DFT results

Within ωB97M-V//ωB97X-D3(BJ), the gas-phase DI channel e⁻ + TeO₂Cl₂ → 2e⁻ + TeOCl₂⁺ + O (remark: not checked against measurements; unsure, as CCSD(T) disagrees) is found to have a thermochemical reaction threshold ΔE(0 K) of 12.10 eV.

Within transition-state theory on r²SCAN+rVV10, H2O adsorbed on a full inhibitor layer of benzaldehyde (bound by benzaldehyde → C7H5O* + ½ H2; 2.0 per nm²) on bare tungsten(110) (in-plane cell area 1.48 nm²) (remark: this method missed its lab check on layers' densities and losses; includes a rearrangement of the surface) is found to have a kB T² d ln k_des/dT for molecular desorption at 250 °C of 0.45 eV, a log10(A_des / s⁻¹) for molecular desorption at 250 °C of 16.3, a base-10 logarithm of the rate constant for desorption of the intact molecule in s⁻¹ at 150 °C of 11.0, a base-10 logarithm of the rate constant for desorption of the intact molecule in s⁻¹ at 250 °C of 12.0, a base-10 logarithm of the rate constant for desorption of the intact molecule in s⁻¹ at 350 °C of 12.7 and a base-10 logarithm of the rate constant for desorption of the intact molecule in s⁻¹ at 450 °C of 13.2.